Calculations on the reaction O-H* + Si(nPr)Cl3 → O-Si(nPr)Cl2* + HCl (Si(nPr)Cl3 = trichloro(propyl)silane) on amorphous SiO2 with a methylated surface, used as a model of SiOCH, having 2.8 Si-CH3 and 1.4 OH per square nanometer (1.45 nm² cell) with r²SCAN+rVV10 (remark: this method missed its lab check on barriers; one patch of a glass that a learned potential made; the slab may have a lower form) yield a barrier height measured from the adsorbed state of 1.07 eV and an E_TS − E(separated reactants) of 0.43 eV.